K$_{2}$TaNbO$_{6}$ (Imm2), neutral O vacancy (site 1 of 3), 30-atom cell
functional: DFT-LDA
remark: doubtful: the moment doesn't fit the electron count, so bands are partly filled on this k-mesh
net spin magnetic moment per cell: 0.586 μB
maximum local spin moment: 0.138 μB

Rb$_{2}$OsO$_{2}$F$_{4}$ (C2/m), substitutional N impurity at the O site, 1 in 8
functional: r²SCAN+D3(BJ)-ATM
net spin magnetic moment per cell: 1 μB
maximum local spin moment: 0.531 μB

FeF$_{3}$ (I4$_{1}$/amd), substitutional Co impurity at the Fe site, 1 in 8
functional: DFT (r2SCAN)
net spin magnetic moment per cell: 1 μB
maximum local spin moment: 4.155 μB

CsNiC2N2Br (I4/mmm), neutral Ni-on-Br antisite, 28-atom cell
functional: DFT-LDA
remark: doubtful: the moment doesn't fit the electron count, so bands are partly filled on this k-mesh
net spin magnetic moment per cell: 4.106 μB
maximum local spin moment: 1.351 μB

K2NiF4-type Ca$_{2}$SiO$_{4}$, substitutional Bi impurity at the Ca site, 1 in 18
functional: TASK
net spin magnetic moment per cell: 1 μB
maximum local spin moment: 0.452 μB

Ba2Mn2As2O (C2/m), neutral H interstitial, 28-atom cell
functional: MS0
net spin magnetic moment per cell: 1.001 μB
maximum local spin moment: 4.103 μB

SnSi$_{10}$C (Pm), neutral Si vacancy (site 1 of 10), 48-atom cell
functional: DFT (PBEsol)
remark: doubtful
net spin magnetic moment per cell: 0.186 μB
maximum local spin moment: 0.017 μB

Ga$_{3}$Al$_{4}$P$_{4}$As$_{3}$ (R3m), substitutional S impurity at the P site (site 2 of 4), 1 in 12
functional: DFT-LDA
remark: doubtful
net spin magnetic moment per cell: 0.150 μB
maximum local spin moment: 0.028 μB

TlCdCrCl$_{6}$ (P312), neutral Cl vacancy, 27-atom cell
functional: DFT (PBEsol)
net spin magnetic moment per cell: 10 μB
maximum local spin moment: 3.398 μB

TaNbO$_{5}$ (C2), neutral Nb vacancy, 28-atom cell
functional: DFT (r2SCAN)
net spin magnetic moment per cell: 1 μB
maximum local spin moment: 0.430 μB

MoBr$_{4}$ (C2/m), substitutional Cl impurity at the Br site (site 1 of 3), 1 in 24
functional: rVV10
net spin magnetic moment per cell: 6 μB
maximum local spin moment: 0.766 μB

CdZrF$_{6}$ (Fm-3m), neutral native F interstitial, 32-atom cell
functional: DFT (r2SCAN)
net spin magnetic moment per cell: 1 μB
maximum local spin moment: 0.856 μB

gunningite (H$_{2}$ZnSO$_{5}$), neutral Zn vacancy, 36-atom cell
functional: optB88-vdW
net spin magnetic moment per cell: 2 μB
maximum local spin moment: 0.291 μB

ZnGeO$_{3}$ (Pnma), substitutional Cu impurity at the Zn site, 1 in 8
functional: DFT (PBEsol)
net spin magnetic moment per cell: 1 μB
maximum local spin moment: 0.604 μB

Bi2O2BrI, neutral Bi vacancy (site 1 of 2) in a sheet, 24-atom cell
functional: SOGGA
remark: doubtful
net spin magnetic moment per cell: 0.106 μB
maximum local spin moment: 0.021 μB

FePd9Sn2 (P4/mmm), neutral H interstitial, 24-atom cell
functional: hybrid DFT (HSE06)
net spin magnetic moment per cell: 8.863 μB
maximum local spin moment: 3.878 μB

CdZn2S2Se (Cm), Ag substituting for Cd (next to 4 S), 1 in 6
functional: hybrid DFT (HSE06)
remark: doubtful
net spin magnetic moment per cell: 0.000 μB
maximum local spin moment: 0.000 μB

InGaSSe (C2/m), substitutional As impurity at the S site, 1 in 6
functional: GAM
remark: doubtful
net spin magnetic moment per cell: 0.333 μB
maximum local spin moment: 0.084 μB

CdZn$_{3}$S$_{3}$Se (P3m1), substitutional Ga impurity at the Cd site (next to 4 S), 1 in 8
functional: HLE16
net spin magnetic moment per cell: 0.984 μB
maximum local spin moment: 0.384 μB

MgV$_{2}$P$_{2}$O$_{10}$ (C2/m), substitutional Cr impurity at the vanadium site, 1 in 6
functional: r²SCAN+rVV10
net spin magnetic moment per cell: 7 μB
maximum local spin moment: 1.656 μB

Ca2CrTaO6 (C2/m), neutral Ca vacancy, 40-atom cell
functional: DFT (PBEsol)
remark: not the ground state
net spin magnetic moment per cell: 10 μB
maximum local spin moment: 2.064 μB

FrCuCl$_{3}$ (C2/c), neutral Cu vacancy, 30-atom cell
functional: DFT (PBEsol)
net spin magnetic moment per cell: 3 μB
maximum local spin moment: 0.463 μB

wurtzite AlN (P63mc), Ag substituting for Al, 1 in 36
functional: DFT (r2SCAN)
net spin magnetic moment per cell: 2 μB
maximum local spin moment: 0.401 μB

BaV$_{3}$O$_{8}$ (P2$_{1}$/m), substitutional Cl impurity at the O site (site 6 of 6), 3.12% Cl
functional: DFT (PBEsol)
net spin magnetic moment per cell: 5 μB
maximum local spin moment: 0.704 μB

rock salt PbS, substitutional Rh impurity at the Pb site, 1 in 16
functional: WC
remark: doubtful
net spin magnetic moment per cell: 0.997 μB
maximum local spin moment: 0.359 μB

LiH$_{2}$OCl (Pmma), substitutional Se impurity at the Cl site, 1 in 8
functional: MS1
net spin magnetic moment per cell: 1 μB
maximum local spin moment: 0.519 μB

MgCdZn$_{2}$Te$_{4}$ (Pm), substitutional As impurity at the Te site (next to 1 Cd, 2 Mg and 1 Zn), 12.5% As
functional: hybrid DFT (HSE06)
remark: doubtful
net spin magnetic moment per cell: 0.000 μB
maximum local spin moment: 0.000 μB

Zr$_{2}$N$_{2}$O (C2/m), neutral Zr vacancy (6-fold site), 30-atom cell
functional: DFT (r2SCAN)
net spin magnetic moment per cell: 4 μB
maximum local spin moment: 0.785 μB

Zn$_{2}$SiO$_{4}$ phase II, substitutional Na impurity at the Si site, 1 in 6
functional: r²SCAN-L
net spin magnetic moment per cell: 3 μB
maximum local spin moment: 0.502 μB

Sc$_{6}$IrO$_{12}$ (R-3), neutral H in an interstitial position, 38-atom cell
functional: OFR2
net spin magnetic moment per cell: 5 μB
maximum local spin moment: 1.456 μB

Na$_{3}$CrH$_{6}$ (R-3), substitutional Mn impurity at the Cr site, 1 in 7
functional: optPBE-vdW
net spin magnetic moment per cell: 20 μB
maximum local spin moment: 2.835 μB

Ba$_{3}$CaGe$_{2}$O$_{8}$ (P-3m1), substitutional H impurity at the O site (2-fold site), 1 in 16
functional: DFT (PBEsol)
net spin magnetic moment per cell: 1 μB
maximum local spin moment: 0.218 μB